Calculated properties

Task: estimate the DD-PBE0 on HSE06 geometries result for interstitial O in wurtzite ZnO (space group P63mc) (charge +1, spin 1/2, about C1 symmetry, nucleus: Zn with 4 O at 1.91 to 2.07 Å, 2.07 Å from the atom with the most spin, mean of 2 alike) (remark: the isotropic part lacks core polarization).
Answer: ⁶⁷Zn isotropic hyperfine interaction A$_{iso}$ -7.08 MHz and Zn-67 anisotropic HFCC A$_{dip}$ (A∥ = A$_{iso}$ + 2A_dip) 1.51 MHz

Q: What does DD-PBE0 on HSE06 geometries give for a V$_\text{In}$-H$_\text{i}$ pair in indium gallium zinc oxide (InGaZnO$_4$) (space group P2/m) (Ga and Zn ordered in rows, charge -1, spin 1/2, on the In site with 6 O at a mean 2.19 Å, about Cs symmetry, nucleus: Zn with 5 O at 1.97 to 2.20 Å, 2.02 Å from the atom with the most spin) (remark: the isotropic part lacks core polarization)?
A: The ⁶⁷Zn isotropic hyperfine interaction A$_{iso}$ is -17.4 MHz and the Zn-67 anisotropic HFCC A$_{dip}$ (A∥ = A$_{iso}$ + 2A_dip) is 1.99 MHz.

Task: estimate the r2SCAN on HSE06 geometries result for B on Si's site next to Zn on Si's site in diamond cubic Si (space group Fd-3m) (charge 0, spin 1/2, about Cs symmetry, nucleus: Zn with 3 Si at 2.34 to 2.42 Å, part of the defect, 2.42 Å from the atom with the most spin) (remark: the ground state is unsure; probably depends on the cell's size; the isotropic part lacks core polarization).
Answer: ⁶⁷Zn isotropic hyperfine interaction A$_{iso}$ -14.8 MHz and Zn-67 anisotropic HFCC A$_{dip}$ (A∥ = A$_{iso}$ + 2A_dip) 8.25 MHz